| crystal | case | method | highest occupied orbital energy of the initial slab on the absolute vacuum scale [eV] | energy of the lowest unoccupied state of the initial slab, referenced to vacuum [eV] | change in outward dipole moment per cell from the initial surface to the transition state [e Å] |
|---|---|---|---|---|---|
| α-cristobalite SiO2(101) with 4.9 F per nm² | etch step (*O)3SiF + Cl(g) → (*O)2SiClF + *O• (Cl• breaking the Si-O back bond, from the Si side), 1.63 nm² cell | r²SCAN+rVV10 | -9.39 | -2.32 | -0.11 |